Computed values

freestanding MgO thin film with (100) surfaces and 8 cation layers derived from the Fm-3m rocksalt structure, (2×2) cell, 2 H2O(ads)/35 Å² on each side; one-shot HSE06 on r2SCAN+rVV10 orbitals and geometries (remark: not checked against measurements); energy relative to the bulk rock salt (Fm-3m) phase and free H2O at 0 K: 64.6 meV per cation